Computed values

monoclinic HfO2 (space group P21/c), Mg on Hf's site next to interstitial Cu, charge 0, spin 1/2, about C1 symmetry, nucleus: Hf with 7 O at 2.07 to 2.22 Å and 1 Cu at 2.65 Å, 2.65 Å from the atom with the most spin by DD-PBE0 on HSE06 geometries (remark: hardly checked against measurements for such a metal; the isotropic part lacks core polarization) → ¹⁷⁷Hf isotropic hyperfine parameter a<sub>iso</sub> -4.40 MHz, dipolar ¹⁷⁷Hf hyperfine coupling constant T (A∥ = a<sub>iso</sub> + 2T) -0.23 MHz